Simulation summary

PBEsol predicts that ordered W0.5Mo0.5Ge0.25Si1.75 (P4mm) (remark: without LO-TO splitting) has an ω_max(Γ) of 439 cm-1.
LDA predicts that cubic Pt3Al (ε_biax = +0.8% in the (110) plane) (remark: without LO-TO splitting) has an ω_max(Γ) of 235 cm-1.
PBEsol gives CsAlTe2 (C2) (lattice fixed to that of CsGaTe2) (remark: without LO-TO splitting) an ω_max(Γ) of 361 cm-1.
LDA gives InSiS3 (P-31m) (-1% biaxial strain in the (0001) plane) (remark: without LO-TO splitting) an ω_max(Γ) of 575 cm-1.
PBEsol predicts that ordered In0.6Al0.4As (R3m) (at a pressure of 3 GPa) (remark: without LO-TO splitting) has an ω_max(Γ) of 375 cm-1.
PET-OMat-S (machine-learned potential) predicts that HfCu4Zn (F-43m) (remark: without LO-TO splitting) has an ω_max(Γ) of 345 cm-1.
PBEsol gives Hf2ZrS6 (Cm) (+2% uniaxial strain along [100]) (remark: without LO-TO splitting) an ω_max(Γ) of 397 cm-1.
PBEsol gives NaTlAu2Te2 (P-3m1) (remark: without LO-TO splitting) an ω_max(Γ) of 139 cm-1.
PBEsol gives AlHf4N4 (I4/m) (at 16 GPa) (remark: without LO-TO splitting) an ω_max(Γ) of 614 cm-1.
PBEsol predicts that MgRhCuGa (Pmmm) (remark: without LO-TO splitting) has an ω_max(Γ) of 331 cm-1.
rVV10 gives ZrTiBr8 (P2) (remark: without LO-TO splitting) an ω_max(Γ) of 323 cm-1.
PET-OMat-S (machine-learned potential) gives L12-ordered Au3Cu ([110]–[001] shear strain: +3.6%) (remark: without LO-TO splitting) an ω_max(Γ) of 158 cm-1.
PBEsol predicts that NbCuZn (P-6m2) (remark: without LO-TO splitting) has an ω_max(Γ) of 256 cm-1.
MACE-MPA-0 (machine-learned potential) predicts that Ag2Cu2TiS4 (I-42m) (remark: without LO-TO splitting) has an ω_max(Γ) of 381 cm-1.
HSE06 predicts that Sb2GaN2As (P3m1) (remark: without LO-TO splitting) has an ω_max(Γ) of 546 cm-1.
PBEsol predicts that Rb4H4TeS3 (Cm) (remark: without LO-TO splitting) has an ω_max(Γ) of 3956 cm-1.